Simulation summary

We ran rVV10 on C₄₀H₆₀N₂O₆ (space group P1̄, #2) (pressure: 1 GPa) (remark: doubtful) and found that its relative volume change is -5.886 %.
We ran r²SCAN on UNCl (space group P4/nmm, #129) (remark: doubtful) and found that its density of states within about 0.2 eV of the Fermi energy is 0.563 states/eV per atom and its electron spin polarization in an energy window around EF is 100 %.